| compound | symmetry | case | functional | remark | result |
|---|---|---|---|---|---|
| CuScOS | P4/nmm, No. 129 | (101)-oriented surface, 9.9 Å thick film | r²SCAN-L | - | ionisation energy 4.39 eV |
| TiTa2Si3C6 | P3m1, No. 156 | Si(Ta) (q = 0) defect (site 2 of 2), 36-atom cell, μi = μi(pure element) | DFT (PBEsol) | - | formation energy E_f -0.36 eV |
| SnGeSi4N8 | I-4 | neutral Sn vacancy, 56-atom cell, from the pure elements | AM05 | doubtful: it includes the strain energy of another functional's geometry | formation energy E_f 7.84 eV |
| Zn8PdCa3 | C2/m, No. 12 | - | r²SCAN+D3(BJ)-ATM | - | ΔHf -0.37 eV/atom |
| WPt2 | - | (010) film, about 8 Å thick | MS0 | - | electronic density of states near the Fermi level (within about 0.2 eV) 0.862 states/eV per atom |
| TiCoSi4 | R-3m | - | optB86b-vdW | doubtful: it includes the strain energy of another functional's geometry | ΔHf -0.40 eV/atom |
| CaSc2In3 | P4/mmm | (110) surface, 10.1 Å film | DFT (r2SCAN) | - | average nearest-neighbor distance ⟨dNN⟩ 3.089 Å; film thickness measured between the outermost atomic centers 8.407 Å; minimum interatomic distance 3.005 Å |
| Cu6AuMn | P-6m2, No. 187 | - | DFT (r2SCAN) | not the ground state | electronic density of states near the Fermi level (within about 0.4 eV) 0.353 states/eV per atom; spin polarisation in the vicinity of the Fermi level -9.97 %; largest local spin magnetic moment μ_spin 4.154 μ_B |
| AgH2SO5 | P-1, No. 2 | - | hybrid DFT (HSE06) | doubtful: the cells may be in different spin or electronic states, so their differences needn't come from the stated change | calculated maximum gap around the Fermi energy 4.633 eV |
| Th3P4-type La3Te4 | - | V(Te) (q = 0) defect, cell size N_atoms = 28 | SOGGA | - | electronic density of states near the Fermi level (within about 0.4 eV) 0.784 states/eV per atom |
| Cu8Fe | I4/mmm, No. 139 | (100)-oriented surface, 7.6 Å thick film | DFT (r2SCAN) | not the ground state | average nearest-neighbor distance ⟨dNN⟩ 2.478 Å; film thickness measured between the outermost atomic centers 6.245 Å; minimum interatomic distance 2.463 Å |
| AlGa2In3Sb6 | P-4m2, No. 115 | B(Ga) defect, 1 out of 4 | hybrid DFT (HSE06) | - | calculated maximum gap around the Fermi energy 0.467 eV; calculated ε(lowest unoccupied) − ε(highest occupied) 0.467 eV |
| Ni3Ge | P63/mmc, No. 194 | Ge(Ni) (q = 0) defect, cell size N_atoms = 24 | HSEsol | - | electronic density of states near the Fermi level (within about 0.4 eV) 0.370 states/eV per atom |
| Al2Ga3P2Sb3 | R3m, No. 160 | Ga(Al) (q = 0) defect (next to 3 P and 1 Sb), cell size N_atoms = 30 | hybrid DFT (HSE06) | doubtful: the average over energy may be far from the value at the Fermi level itself, and can even change the other way | electronic density of states near the Fermi level (within about 0.4 eV) 0.020 states/eV per atom |
| ordered PbSe0.25Te0.75 | Pmmm, No. 47 | O(i) (q = 0) defect, cell size N_atoms = 32 | DFT (r2SCAN) | - | maximum atomic displacement in the host lattice 0.630 Å |
| U2Co3Ge | P63/mmc | - | DFT (r2SCAN) | doubtful | ΔHf -0.31 eV/atom |
| In6Ag3Ba2 | P-62m, No. 189 | - | DFT (r2SCAN) | - | mean atomic volume 27.8 Å³ per atom |
| Pt3Ag5 | P4/mmm | Mg substituting for Ag (site 2 of 3), 1 in 20 | hybrid DFT (HSE06) | - | substitution energy E_sub -1.52 eV |
| In2Au4ScLa | R-3m, No. 166 | Ag(Au) defect (14-fold site), 1 out of 16 | DFT (r2SCAN) | - | electronic density of states near the Fermi level (within about 0.4 eV) 0.433 states/eV per atom |
| In6Se3S2 | C2/m, No. 12 | V(In) (q = 0) defect (next to 3 S), 33-atom cell, μi = μi(pure element) | MS0 | doubtful: it includes the strain energy of another functional's geometry | formation energy E_f 0.27 eV |
| Co3Hf2Si4 | P21/c, No. 14 | - | MACE-MPA-0 (machine-learned potential) | - | softest optical mode frequency at q = 0 (negative if unstable) 90.72 cm-1 |
| Cu2Ge | P4/nmm, No. 129 | - | MACE-MPA-0 (machine-learned potential) | - | mean atomic volume 14.1 Å³ per atom |
| Y2ScZn | P4mm | (110) surface, 7.3 Å film | DFT (r2SCAN) | - | E_surf 1.09 J/m2 |
| BiCdS2Cl | C2/m, No. 12 | - | DFT-LDA | - | conduction-band effective mass 0.32 m₀ |